Computed values

| formula | space group | case | experimental value | theory | remark | electron affinity χ [eV] |
|---|---|---|---|---|---|---|
| Mg3S2Se | Cc | (010) surface, 12.2 Å film | - | DFT-r2SCAN | - | 2.92 |
| BaV2F6 | P-31m | (11-20) surface, 5.5 Å film | - | DFT-PBEsol | not the ground state | 2.65 |
| Al2BAs3(100) surface | Imm2 | 11.2 Å film | - | LAK | - | 4.18 |
| ordered Sn0.2Ge0.8S0.4Te0.6(11-20) surface | R3m | 6.1 Å film | - | DFT-PBEsol | - | 4.25 |
| fluorite NpO2(110) surface | - | 3.8 Å film | - | r2SCAN+SOC | - | 3.31 |
| GeTe | P212121 | two-dimensional structure, 2 layers | GeTe (R3m): electron affinity = 4.2 eV (2e+20 carriers per cm³, from Al-Al2O3-GeTe junction, tunnelling) | rev-vdW-DF2 | - | 4.19 |
| CdSnO3 | P21/m | (010) surface, 6.5 Å film | - | DFT (LDA) | - | 5.34 |
| SiSe | Cmc21 | two-dimensional structure, 3 layers | - | DFT (LDA) | - | 4.13 |
| Cs2SbOF5(100) surface | I4mm | 9.5 Å film | - | DFT-HSE06 | - | 2.11 |
| LaSO(110) surface | Cmce | 10.7 Å film | - | r2SCAN+D4 | - | 1.60 |
| Rb2SrSnTe4(001) surface | I-42m | 11.9 Å film | - | DFT-PBEsol | - | 4.19 |
| In2MnZr2S6 | C2/m | (010) surface, 10.9 Å film | - | HISS | not the ground state | 4.11 |
| InP(100) surface | P42/mnm | 7.2 Å film | InP (F-43m): electron affinity = 4.3 eV ((100) face, cleaned and annealed surface, UV photoemission) | DFT-HSE06 | - | 3.75 |
| RhSbS3 | - | iridium incorporated on the rhodium sublattice in a sheet, 1 in 8 | - | optB86b-vdW | - | 4.89 |
| InGaSSe | P3m1 | sheet, 1 layer | - | rMGGAC | doubtful | 3.72 |
| NiO2 | R-3m | two-dimensional structure, 3 layers | - | TASK | - | 6.97 |
| CdGePAs | Cc | (010) surface, 4.1 Å film | - | HSEsol | - | 4.25 |
| CaH2PbO2Br2(010) surface | Cm | 5.8 Å film | - | DFT (LDA) | - | 3.65 |
| ordered Hg0.5Zn0.5Te(100) surface | Pna21 | 7.7 Å film | - | EV93 | - | 3.41 |
| Te2As2S | P-1 | sheet, 1 layer | - | rVV10 | - | 5.09 |
| Ca2MgO3(001) surface | Immm | 14.6 Å film | - | DFT (LDA) | - | 1.54 |
| WSi2O6 | C2/c | (001) surface, 4.8 Å film | - | r2SCAN+rVV10 | - | 5.35 |
| BaTiO3(001) surface | C2/m | 12.1 Å film | BaTiO3 (phase not stated): electron affinity = 3.82 eV (conduction band minimum relative to vacuum) | r2SCAN+D3(BJ)-ATM | - | 2.52 |
| Pt3NiO8 | R-3m | two-dimensional structure, 1 layer | - | rVV10 | - | 6.59 |
| SrBe2PAs | I4mm | (100) surface, 3.7 Å film | - | DFT-PBEsol | doubtful: the cells may differ in a second way, such as a distortion that only some of them made, so their differences needn't come from the stated change | 3.25 |
| BeO(110) surface | F-43m | 13.4 Å film | BeO (P63mc): electron affinity = 1.5 eV | LAK | - | 1.16 |
| RbSrCl2Br | P4/mbm | (100) surface, 3.8 Å film | - | MVS | - | 1.27 |
| MgTe | R-3m | two-dimensional structure, 4 layers | - | HSE12 | - | 2.95 |
| SrS3 | - | (100) film, about 13 Å thick, with Te for the outermost S | - | BEEF-vdW | - | 4.24 |
| KMnO4 | - | (001) slab, about 11 Å thick, with S for the outermost O | - | DFT-r2SCAN | - | 5.72 |
| Al2PAs | R-3m | (11-20) surface, 3.6 Å film | - | SCAN+rVV10 | - | 4.35 |
| ordered GaTe0.5Se0.5 | - | two-dimensional structure | - | DFT (LDA) | - | 4.32 |